First-principles data

When C40H28N2NiO6 (P-1) is calculated with r2SCAN+rVV10, the number of 2p electrons per carbon atom in filled states is 2.6, the C 2p-band center vs. VBM (occupied states) is -5.69 eV, the number of 2p electrons per oxygen atom in filled states is 4.4 and the O 2p-band center vs. VBM (occupied states) is -4.96 eV.
When Mg8Cu2Zn (Immm) is calculated with r2SCAN meta-GGA, the number of 3d electrons per copper atom in filled states is 9.9, the Cu 3d-band center vs. EF (occupied states) is -3.21 eV, the number of 3d electrons per zinc atom in filled states is 10 and the Zn 3d-band center vs. EF (occupied states) is -7.49 eV.
We ran r2SCAN+U on SrV13O18 (P1, triclinic) and found that its number of 3d electrons per vanadium atom in filled states is 3.3, its V 3d-band center vs. VBM (occupied states) is -2.46 eV, its number of 2p electrons per oxygen atom in filled states is 5.1 and its O 2p-band center vs. VBM (occupied states) is -5.26 eV.
When KPbGaTe3 (Cmcm, orthorhombic) is calculated with r2SCAN+rVV10, the number of 3p electrons per potassium atom in filled states is 6.0, the K 3p-band center vs. VBM (occupied states) is -14.38 eV, the number of 6s electrons per lead atom in filled states is 1.9, the Pb 6s-band center vs. VBM (occupied states) is -7.41 eV, the number of 6p electrons per lead atom in filled states is 1.7 and the number of 4s electrons per gallium atom in filled states is 1.2.
When Ir3Ga2B (Pmm2, orthorhombic) is calculated with r2SCAN meta-GGA, the number of 2p electrons per boron atom in filled states is 2.4 and the B 2p-band center vs. EF (occupied states) is -5.05 eV.
When LaCu2Al2 (I4/mmm, tetragonal) is calculated with r2SCAN meta-GGA, the number of 5d electrons per lanthanum atom in filled states is 2.2, the La 5d-band center vs. EF (occupied states) is -2.10 eV, the number of 4f electrons per lanthanum atom in filled states is 0.2, the La 4f-band center vs. EF (occupied states) is -1.62 eV, the number of 3d electrons per copper atom in filled states is 9.7 and the Cu 3d-band center vs. EF (occupied states) is -3.32 eV.
When Y3Ru3InGa8 (Pm-3m, cubic) is calculated with r2SCAN meta-GGA, the number of 5p electrons per indium atom in filled states is 1.9, the In 5p-band center vs. EF (occupied states) is -2.64 eV, the number of 4s electrons per gallium atom in filled states is 1.0, the Ga 4s-band center vs. EF (occupied states) is -6.79 eV, the number of 4p electrons per gallium atom in filled states is 2.0 and the Ga 4p-band center vs. EF (occupied states) is -3.31 eV.
We ran r2SCAN meta-GGA on La2NiPd (P21/m) and found that its number of 4d electrons per palladium atom in filled states is 9.2 and its Pd 4d-band center vs. EF (occupied states) is -3.56 eV.
When Ag2BiGeS4 (Pmn21, orthorhombic) is calculated with r2SCAN+rVV10, the number of 4d electrons per silver atom in filled states is 9.8, the Ag 4d-band center vs. EF (occupied states) is -4.54 eV, the number of 6s electrons per bismuth atom in filled states is 1.9, the Bi 6s-band center vs. EF (occupied states) is -11.34 eV, the number of 6p electrons per bismuth atom in filled states is 2.5 and the Bi 6p-band center vs. EF (occupied states) is -3.91 eV.
When BaCr2(P2O7)2 (P-1, triclinic) is calculated with r2SCAN+U, the number of 2p electrons per oxygen atom in filled states is 5.0 and the O 2p-band center vs. VBM (occupied states) is -3.60 eV.
We ran r2SCAN+rVV10 on C9H5ClFNO2S (P21/c) and found that its number of 2p electrons per carbon atom in filled states is 2.8, its C 2p-band center vs. VBM (occupied states) is -5.14 eV, its number of 1s electrons per hydrogen atom in filled states is 0.7, its H 1s-band center vs. VBM (occupied states) is -5.88 eV, its number of 2p electrons per oxygen atom in filled states is 4.7 and its O 2p-band center vs. VBM (occupied states) is -3.91 eV.
We ran r2SCAN+rVV10 on C15H15N3O2S (P-1) and found that its number of 2p electrons per nitrogen atom in filled states is 3.5, its N 2p-band center vs. VBM (occupied states) is -6.18 eV, its number of 3p electrons per sulfur atom in filled states is 4.4 and its S 3p-band center vs. VBM (occupied states) is -1.64 eV.